SnNiRhLaAs (space group No. 129)
functional: PBEsol+DMFT
largest persistent d-electron local moment in the paramagnet: 0.071 μB
highest instantaneous on-site magnetic moment of the d electrons: 1.140 μB
quasi-particle mass in units of the bare band mass: 1.159